Calculations on the Rh(111)/w-GaN(0001)/Rh(111) capacitor in short circuit (8 cation planes thick, fcc Rh strained to fit the film, abrupt single-domain model, at the interface that the polarization points toward) with r2SCAN+rVV10 (remark: not checked against measurements) yield an areal density of contacts from the film's Ga to the electrode's Rh of 26.6 per nm², a shortest length of contacts from the film's Ga to the electrode's Rh of 2.44 Å and a mean length of contacts from the film's Ga to the electrode's Rh of 2.70 Å.